Simulation summary

We ran HSE06 on r2SCAN geometries on a Ga atom (bonded to 4 O; to 5 O without the defect; 2.64 Å from the defect) at interstitial H (charge +1; as a hydroxyl; nearest metals Ga at 2.3 Å, Ga at 2.6 Å, In at 2.7 Å, Zn at 3.2 Å and In at 3.2 Å) in amorphous In-Ga-Zn-O (In:Ga:Zn = 4:1:1) (remark: such values missed their lab check; a learned potential made the glass) and found that its quadrupole coupling C_Q of ⁷¹Ga is 17.7 MHz.
We ran LAK on r2SCAN geometries on a Ga atom (bonded to 4 O; 2.33 Å from the defect) at an O vacancy holding two H (charge +2; as one H on metal and a hydroxyl; the missing O was bonded to 1 Ga and 3 Zn; nearest metals Zn at 1.9 Å, Zn at 2.0 Å, Zn at 2.3 Å, Ga at 3.1 Å and Zn at 3.4 Å) in amorphous In-Ga-Zn-O (In:Ga:Zn = 2:1:3) (remark: such values missed their lab check; a learned potential made the glass) and found that its quadrupole coupling C_Q of ⁷¹Ga is -19.6 MHz.
We ran HSE06 on r2SCAN geometries on a Ga atom (bonded to 4 O; 2.28 Å from the defect) at interstitial H (charge -1; as a hydroxyl; nearest metals Ga at 2.3 Å, Ga at 2.5 Å, In at 2.5 Å, In at 3.2 Å and In at 3.2 Å) in amorphous In-Ga oxide (In:Ga = 1:1) (remark: such values missed their lab check; a learned potential made the glass; metals trap two of the electrons, and in HSE06 such forms are almost never as stable as charge +1; includes a lasting rearrangement of the glass) and found that its quadrupole coupling C_Q of ⁷¹Ga is 14.8 MHz.
We ran DFT (r2SCAN) on a Ga atom (bonded to 4 O; 3.98 Å from the defect) at interstitial H (charge -1; as H on metal; nearest metals Ga at 1.6 Å, In at 2.1 Å, Zn at 2.9 Å, Zn at 3.4 Å and Zn at 3.4 Å) in amorphous In-Ga-Zn oxide (In:Ga:Zn = 1:2:1) (remark: such values missed their lab check; a learned potential made the glass; usually not the lowest form at this charge; includes a lasting rearrangement of the glass) and found that its quadrupole coupling C_Q of ⁷¹Ga is 13.7 MHz and its field-gradient asymmetry η is 0.28.
We ran HSE06 on r2SCAN geometries on a Ga atom (bonded to 4 O; 3.34 Å from the defect) at an O vacancy (charge +2; the missing O was bonded to 3 In and 1 Ga; nearest metals In at 2.4 Å, Ga at 2.5 Å, In at 2.5 Å, In at 2.6 Å and Ga at 3.3 Å) in amorphous indium-gallium oxide (2:1 In:Ga) (remark: such values missed their lab check; a learned potential made the glass; includes a lasting rearrangement of the glass; the sign means little, as η is near 1) and found that its quadrupole coupling C_Q of ⁷¹Ga is 19.9 MHz.
We ran HSE06 on r2SCAN geometries on a Ga atom (bonded to 5 O; to 6 O without the defect; 3.35 Å from the defect) at interstitial H (charge -1; as a hydroxyl; nearest metals Ga at 2.4 Å, Ga at 2.5 Å, Ga at 2.6 Å, Ga at 3.0 Å and In at 3.1 Å) in amorphous In-Ga-Zn-O (In:Ga:Zn = 1:4:1) (remark: such values missed their lab check; a learned potential made the glass; metals trap two of the electrons, and in HSE06 such forms are almost never as stable as charge +1) and found that its quadrupole coupling C_Q of ⁷¹Ga is 23.3 MHz.
When a Ga atom (bonded to 4 O; 3.38 Å from the defect) at an O vacancy (charge 0; the missing O was bonded to 1 In and 2 Ga; nearest metals Ga at 1.7 Å, In at 1.8 Å, Ga at 2.4 Å, Ga at 3.4 Å and Ga at 3.4 Å) in amorphous indium-gallium oxide (1:2 In:Ga) is calculated with HSE06 on r2SCAN geometries (remark: such values missed their lab check; a learned potential made the glass; it may ionize in a larger cell; the sign means little, as η is near 1), the quadrupole coupling C_Q of ⁷¹Ga is -14.5 MHz.
When a Ga atom (bonded to 4 O; 1.99 Å from the defect) at an O vacancy (charge +2; the missing O was bonded to 2 Ga and 1 Zn; nearest metals Ga at 2.0 Å, Ga at 2.1 Å, Zn at 2.1 Å, Ga at 2.2 Å and Ga at 3.2 Å) in amorphous Ga-Zn oxide (Ga:Zn = 1:1) is calculated with DFT (r2SCAN) (remark: such values missed their lab check; a learned potential made the glass; includes a lasting rearrangement of the glass), the quadrupole coupling C_Q of ⁷¹Ga is 40.0 MHz and the field-gradient asymmetry η is 0.67.
When a Ga atom (bonded to 3 O and 1 H; to 4 O without the defect; 1.69 Å from the defect) at interstitial H (charge -1; as H on metal; nearest metals Zn at 1.7 Å, Ga at 1.7 Å, Ga at 3.2 Å, Ga at 3.3 Å and Ga at 3.4 Å) in amorphous Ga-Zn oxide (Ga:Zn = 2:1) is calculated with DFT (r2SCAN) (remark: such values missed their lab check; a learned potential made the glass; usually not the lowest form at this charge; includes a lasting rearrangement of the glass), the quadrupole coupling C_Q of ⁷¹Ga is 24.6 MHz and the field-gradient asymmetry η is 0.55.
When a Ga atom (bonded to 4 O; to 5 O without the defect; 3.45 Å from the defect) at an O vacancy with two H 4.0 and 5.8 Å away (charge +2; as one H on metal and a hydroxyl; the missing O was bonded to 3 Ga; the metals nearest to the vacant site are Ga at 2.1 Å, Ga at 2.2 Å, Ga at 2.6 Å, Ga at 2.8 Å and Ga at 3.0 Å) in amorphous indium-gallium oxide (1:5 In:Ga) is calculated with LAK on r2SCAN geometries (remark: such values missed their lab check; a learned potential made the glass; includes a lasting rearrangement of the glass), the quadrupole coupling C_Q of ⁷¹Ga is -19.7 MHz.
We ran HSE06 on r2SCAN geometries on a Ga atom (bonded to 5 O; 3.42 Å from the defect) at an O vacancy (charge 0; the missing O was bonded to 3 Ga; nearest metals Ga at 1.6 Å, Ga at 1.7 Å, Ga at 1.8 Å, Ga at 3.2 Å and Ga at 3.4 Å) in Ga2O3 with an amorphous structure (remark: such values missed their lab check; a learned potential made the glass) and found that its quadrupole coupling C_Q of ⁷¹Ga is -11.9 MHz.
When a Ga atom (with a share of the trapped electrons; neighbours O at 1.84, 1.88 and 2.14 Å; nearest metal Ga at 2.56 Å; 1.49 Å from the defect) at an O vacancy holding one H (charge -1; as H on metal; the missing O was bonded to 3 Ga; nearest metals Ga at 1.5 Å, Ga at 1.9 Å, Ga at 2.0 Å, Zn at 2.5 Å and Zn at 3.4 Å) in amorphous gallium-zinc oxide (1:2 Ga:Zn) is calculated with LAK on r2SCAN geometries (remark: such values missed their lab check; a learned potential made the glass; it may ionize in a larger cell; metals trap two of the electrons, and in HSE06 such forms are almost never as stable as charge +1), the quadrupole coupling C_Q of ⁷¹Ga is 37.7 MHz and the field-gradient asymmetry η is 0.61.
When a Ga atom (bonded to 4 O; 3.99 Å from the defect) at interstitial H (charge -1; as H on metal; nearest metals In at 1.8 Å, In at 2.2 Å, Zn at 2.4 Å, Ga at 3.1 Å and Ga at 3.3 Å) in InGaZnO4 with an amorphous structure is calculated with DFT (r2SCAN) (remark: such values missed their lab check; a learned potential made the glass; usually not the lowest form at this charge; includes a lasting rearrangement of the glass), the quadrupole coupling C_Q of ⁷¹Ga is -17.7 MHz and the field-gradient asymmetry η is 0.77.
We ran LAK on r2SCAN geometries on a Ga atom (bonded to 4 O; 3.53 Å from the defect) at interstitial H (charge +1; as a hydroxyl; nearest metals Ga at 2.2 Å, In at 2.6 Å, In at 2.6 Å, In at 2.7 Å and In at 2.7 Å) in amorphous indium-gallium oxide (3:1 In:Ga) (remark: such values missed their lab check; a learned potential made the glass; the sign means little, as η is near 1) and found that its quadrupole coupling C_Q of ⁷¹Ga is -8.8 MHz.
We ran HSE06 on r2SCAN geometries on a Ga atom (bonded to 4 O; to 5 O without the defect; 3.70 Å from the defect) at an O vacancy (charge +2; the missing O was bonded to 3 In; nearest metals In at 2.0 Å, In at 2.3 Å, In at 2.4 Å, Ga at 3.1 Å and Ga at 3.4 Å) in amorphous In-Ga-Zn-O (In:Ga:Zn = 3:2:1) (remark: such values missed their lab check; a learned potential made the glass) and found that its quadrupole coupling C_Q of ⁷¹Ga is 20.4 MHz.
When a Ga atom (bonded to 4 O; 3.85 Å from the defect) at an O vacancy with one H 4.2 Å away (charge -1; as H on metal; the missing O was bonded to 4 Zn; the metals nearest to the vacant site are Zn at 1.5 Å, Zn at 1.7 Å, In at 2.1 Å, Zn at 2.7 Å and Zn at 3.3 Å) in amorphous In-Ga-Zn oxide (In:Ga:Zn = 1:1:4) is calculated with LAK on r2SCAN geometries (remark: such values missed their lab check; a learned potential made the glass; it may ionize in a larger cell; metals trap two of the electrons, and in HSE06 such forms are almost never as stable as charge +1), the quadrupole coupling C_Q of ⁷¹Ga is -13.8 MHz.